r2SCAN+rVV10 run on vacuum-separated ZrO2 (010) slab containing 6 cation planes and constructed from the non-centrosymmetric orthorhombic structure (space group Pca2_1), polar axis c, with 1 HF taken up on each face per 27 Å² cell (remark: not checked against measurements) finished: average bond distance of surface fluorine coordinated by 1 cation = 1.97 Å, mean q_Bader of surface F bound to 1 cation = -0.74 e, avg. bond length of surface O (CN = 2) = 1.97 Å, average Bader charge of 2-fold coordinated surface O = -1.21 e, avg. bond length of surface O (CN = 4) = 2.21 Å, average Bader charge of 4-fold coordinated surface O = -1.37 e
r2SCAN+rVV10 run on vacuum-separated HfO2 (001) slab containing 6 cation planes and constructed from the non-centrosymmetric orthorhombic structure (space group Pca2_1), polar axis c, 1×2 cell, with 1 × (F⁻ added on the positive face and O replaced by F on the negative face) per 52 Å² cell (remark: not checked against measurements) finished: mean bond length of F bound to 1 cation (at the polarization's negative face) = 1.99 Å, mean Bader charge of F bound to 1 cation (at the polarization's negative face) = -0.76 e, mean cation–O bond length for 2-coordinate O on the negatively polarized surface = 1.98 Å, Bader charge averaged over O atoms bound to 2 cations on the face with negative polarization charge = -1.23 e, mean cation–O bond length for 3-coordinate O on the negatively polarized surface = 2.13 Å, Bader charge averaged over O atoms bound to 3 cations on the face with negative polarization charge = -1.32 e
r2SCAN+rVV10 run on vacuum-separated Hf0.5Zr0.5O2 (100) slab containing 6 cation planes and constructed from the non-centrosymmetric orthorhombic structure (space group Pca2_1), polar axis c, Hf and Zr in alternate planes, with 2 HF taken up on each face per 26 Å² cell (remark: not checked against measurements) finished: mean bond length of F bound to 1 cation (at the polarization's negative face) = 1.98 Å, mean Bader charge of F bound to 1 cation (at the polarization's negative face) = -0.73 e, mean cation–F bond length for 2-coordinate F on the negatively polarized surface = 2.14 Å, Bader charge averaged over F atoms bound to 2 cations on the face with negative polarization charge = -0.78 e, mean cation–O bond length for 3-coordinate O on the negatively polarized surface = 2.13 Å, Bader charge averaged over O atoms bound to 3 cations on the face with negative polarization charge = -1.33 e